First-principles data

Formula; Symmetry; Case; Method; Result
TaCu5; -; (101)-oriented film, t_film ≈ 10 Å, surface ∥ parent {301}_tet; GGA-PBEsol; near-Fermi-level density of states (DOS, window half-width ≈ 0.2 eV) 0.456 states/eV per atom
tetragonal LiCaAs; P4/nmm, #129; (001) surface plane, t_film = 13.7 Å; HSE06; computed band gap 1.49 eV